AuBaGdSe3 (Cmcm, #63) / PBE / net magnetization 0.00 μB per atom
Na2CoSiO4 (Pc) / r2SCAN / density 3.26 g/cm³ / energy relative to the most stable decomposition products 22 meV atom⁻¹ / cohesive energy of the solid 5.06 eV per atom
BCNa (P63/mmc, #194) / r2SCAN+rVV10 / frequency of the lowest Γ-point optical mode 165 cm⁻¹ / frequency of the highest optical mode at the Γ point (LO–TO splitting included) 1166 cm⁻¹
CoGePt5 (P4/mmm, #123) / PBE / formation energy from the elements -0.18 eV per atom
BaCu4LaO8 (Pmmm, #47) / r2SCAN / density 5.37 g/cm³ / energy relative to the most stable decomposition products 29 meV atom⁻¹ / cohesive energy of the solid 4.78 eV per atom / DOS at E_F 0.21 per eV per atom
Ba3TeO4Cl2 (Amm2) / r2SCAN / atomic volume 23.1 Å^3/atom
RhSi3Y2 (P6/mmm, #191) / PBE / density 5.26 g/cm³ / energy relative to the most stable decomposition products 6 meV atom⁻¹ / cohesive energy of the solid 5.57 eV per atom / DOS at E_F 0.37 per eV per atom
BaCuSe4V (I-4, #82) / DD-r2SCANH with spin-orbit coupling / DD-r2SCANH minimum direct gap minus fundamental gap 0.19 eV
Fe4Co2Ni2C (I4/mmm) / r2SCAN / formation energy from the elements 0.03 eV per atom
Ir2LaSiSn (P4/nmm, #129) / r2SCAN / K_0 159 GPa
GdPtSi (Pnma, #62) / r2SCAN / atomic volume 19.0 Å^3/atom
CaAlBO4 (I-4) / HSE06 / calculated minimum direct band gap 7.39 eV
Li2Mg3Pb2 (Ibam, #72) / r2SCAN / atomic volume 23.1 Å^3/atom
F5FeOV (P21, #4) / PBE / density 3.17 g/cm³ / cohesive energy of the solid 4.86 eV per atom / DOS at E_F 0.23 per eV per atom
sodium hexafluoroniobate(V) (Fm-3m, #225) / r2SCAN+U / calculated minimum direct band gap 6.17 eV
Fe2NaO6Sr (P4/mmm, #123) / r2SCAN / largest site-resolved magnetic moment 2.89 Bohr magnetons / μ_0M_s 0.84 T / absolute value of the spin polarization at E_F 42 % / energy of the lowest non-ferromagnetic order relative to the ferromagnetic state 47.1 meV per magnetic atom